* Cr3Pt3Au2 [No. 65]: PET-OMat-S (machine-learned potential) (remark: not the ground state) E_f -0.03 eV atom⁻¹
* NiSe [P-3m1]: r²SCAN+rVV10 E_f -0.27 eV atom⁻¹; vs expt.: NiSe (phase not stated): formation enthalpy -14.1 kcal/mol (298 K)
* CoRhNi6Cu6 [No. 6]: DFT (PBEsol) E_f 0.03 eV atom⁻¹
* Y2Sc4Ge3O2 [No. 139]: r²SCAN+D3(BJ)-ATM (remark: doubtful: it includes the strain energy of another functional's geometry) E_f -1.88 eV atom⁻¹
* ordered RbKZnSi0.5Ge0.5 [No. 38]: SevenNet-0+D3(BJ) (machine-learned potential) E_f -0.06 eV atom⁻¹
* YZn2Ga2 [I4/mmm]: SevenNet-0 (machine-learned potential) E_f -0.43 eV atom⁻¹
* CaBiSbO4 [C2/m]: DFT (PBEsol) E_f -1.84 eV atom⁻¹
* InSnBi [No. 216]: r2SCAN meta-GGA E_f 0.15 eV atom⁻¹
* Ba2La4Sb3O2 [No. 139]: BEEF-vdW (remark: doubtful: it includes the strain energy of another functional's geometry) E_f -1.78 eV atom⁻¹
* AlGeO3 [No. 162]: RPA@r²SCAN E_f -2.54 eV atom⁻¹
* TaMo2CN2 [No. 187]: r²SCAN+SOC (remark: doubtful: it includes the strain energy of another functional's geometry) E_f -0.70 eV atom⁻¹
* Hf2NbC3 [I4/mmm]: HSE06 hybrid DFT (remark: doubtful: it includes the strain energy of another functional's geometry) E_f -0.98 eV atom⁻¹
* Nb4Co3Ni3Al2 [No. 6]: r2SCAN meta-GGA E_f -0.28 eV atom⁻¹
* TaWMo3S10 [Cm]: PET-OMat-S (machine-learned potential) (remark: doubtful: it includes the strain energy of another functional's geometry) E_f -0.89 eV atom⁻¹
* RbZnInAs2 [C2/m]: DFT (PBEsol) E_f -0.31 eV atom⁻¹
* Sc4Zn3Al [No. 166]: HSE06 hybrid DFT (remark: doubtful: it includes the strain energy of another functional's geometry) E_f -0.43 eV atom⁻¹
* Mg3CuZn2CdSi2 [No. 38]: PET-MAD-S 1.6 (machine-learned potential) E_f -0.05 eV atom⁻¹
* Hf3S2Se3Te [No. 8], 2D sheet, 1 layer: r²SCAN+D3(BJ) E_f -1.48 eV atom⁻¹
* Ca2RuCuZn6 [No. 12]: r2SCAN meta-GGA E_f -0.14 eV atom⁻¹
* In2AlAs3 [No. 20]: rMS-RPBEl (remark: doubtful: it includes the strain energy of another functional's geometry) E_f -0.32 eV atom⁻¹
* Y5Fe2 [No. 15]: MACE-MPA-0 (machine-learned potential) E_f 0.03 eV atom⁻¹
* MoReS3Se [Cm]: r²SCAN+SOC (remark: doubtful: it includes the strain energy of another functional's geometry) E_f -0.61 eV atom⁻¹
* LaPtAuSi2 [No. 129]: SCAN+rVV10 (remark: doubtful: it includes the strain energy of another functional's geometry) E_f -1.15 eV atom⁻¹
* HfZrS4 [Cm]: optPBE-vdW (remark: doubtful: it includes the strain energy of another functional's geometry) E_f -1.74 eV atom⁻¹
* Mg4Zn3O7 [No. 139]: SCAN+rVV10 (remark: doubtful: it includes the strain energy of another functional's geometry) E_f -2.46 eV atom⁻¹
* MnTa2S6 [C2/m]: SOGGA (remark: doubtful: it includes the strain energy of another functional's geometry) E_f -0.90 eV atom⁻¹
* ordered Ta0.875Nb0.125C [No. 166]: r²SCAN+SOC (remark: doubtful: it includes the strain energy of another functional's geometry) E_f -0.73 eV atom⁻¹
* PrFe2Si2 [No. 139]: r2SCAN meta-GGA (remark: doubtful: it relaxed to a cell whose proportions differ from the given one's by over 8%) E_f -0.53 eV atom⁻¹
* LiCaBi [No. 62]: r2SCAN meta-GGA E_f -0.97 eV atom⁻¹
* Co4Pd3Ni3 [No. 156]: GAM (remark: doubtful: it includes the strain energy of another functional's geometry) E_f 0.11 eV atom⁻¹
* Ti3MoRu2 [No. 123]: HSE06 hybrid DFT (remark: doubtful: it includes the strain energy of another functional's geometry) E_f -0.66 eV atom⁻¹
* TiNi5 [F-43m]: DFT (PBEsol) E_f -0.24 eV atom⁻¹